Computed values

With r2SCAN, we obtain for a near-interface O vacancy with 2 N substituting for 2 adjacent O in model 2 of a-SiO2 on a-InGaZnO4 (in the amorphous InGaZnO4, 1.3 Å away from interface 2) (remark: one site in one model; a metastable level in HSE06; the glass itself may hold the carrier; a nearby site is lower; a lower state of another sort isn't counted; the defect moves or rebonds away from this site; includes a wider rearrangement of the stack; the same calculation in HSE06 missed its lab check) a +3/+2 CTL referenced to the VBM of amorphous InGaZnO4 of 0.88 eV.